{"formula": "Mg and Ti co-doped wurtzite AlN (8.33% and 8.33% of cation sites, respectively)", "case": "film orientation (0001), -2% biaxial strain, Al40Mg4Ti4N48 simulation cell, one quasi-random structure", "xc": "r2SCAN+rVV10", "mean Bader charge of N [e]": -2.40}
{"formula": "Nb2N", "sg": "P-31m, no. 162", "case": "O interstitial, energetically preferred site, O with 6 Nb and 2 N neighbors, referenced to O2 gas", "xc": "RPBE on rescaled r2SCAN geometries", "remark": "not checked against measurements", "solution energy (without zero-point energy) [eV]": -1.86, "solution energy (with zero-point energy from r2SCAN) [eV]": -1.83}